Computed values

We ran DFT-r2SCAN on the (11-20) surface of CoTcO3 (R3c) and found that its surface energy is 1.59 J m-2. When the (10-1) surface of CdBr2Cl3 (P-1) is calculated with r2SCAN+rVV10, the surface energy is 0.20 J m-2.